Bi2In4SeTe8 [Cm, No. 8]
functional: r2SCAN+D3(BJ)
formation energy per atom: -0.36 eV atom⁻¹